Computed values

| compound | symmetry | theory | result |
|---|---|---|---|
| rhombohedral SrSn3S4 | R3m, rhombohedral | r²SCAN+rVV10, averaged at 300 K | average effective mass of holes 0.34 m_0 |
| double perovskite Sr2MgTeO6 | I4/m, tetragonal | a calculation of effective masses (r²SCAN on HSE06's structure, without spin-orbit coupling) | average effective mass of holes 1.93 m_0; conduction-band density of states effective mass 0.44 m_0; lightest principal electron mass 0.42 m_0; electron effective mass in the heaviest direction 0.47 m_0; vertical energy gap from the conduction band edge to the next band up 2.52 eV; DOS effective mass m_d* for holes 7.32 m_0 |